Computed values

transition-state theory on optB88-vdW//r2SCAN+rVV10 run on clean Ru(0001) surface, reaction MoO2Cl2 → MoO2Cl2* (between the inhibitors) at a full inhibitor layer of bis(dimethylamino)dimethylsilane (bound by SiMe2(NMe2)2 → SiC6H17N2* + ½ H2; 1.9 per nm²), surface cell area 1.57 nm², p = 10 Pa (remark: not checked against measurements; from a constrained structure, not a true saddle; the inhibitors move aside, over an unknown barrier; the top may be a constrained point on the way into the layer; with estimated vibrations) finished: base-10 logarithm of the reverse rate coefficient in s⁻¹ at 400 °C = 0.8, log10 of the fraction of impinging molecules that react at 400 °C = -0.5
transition-state theory on optB88-vdW//r2SCAN+rVV10 run on clean W(110) surface, reaction [C5H14NSi]* + Mo(NtBu)2(NMe2)2 → NMe2* + [C5H14NSi]Mo(NtBu)2(NMe2)* (Mo(NtBu)2(NMe2)2 = bis(tert-butylimido)bis(dimethylamido)molybdenum) at a full inhibitor layer of (dimethylamino)trimethylsilane (bound by SiMe3(NMe2) → SiC5H14N* + ½ H2; 2.0 per nm²), surface cell area 1.48 nm², p = 10 Pa (remark: not checked against measurements; with estimated vibrations) finished: base-10 logarithm of the reverse rate coefficient in s⁻¹ at 250 °C = -1.3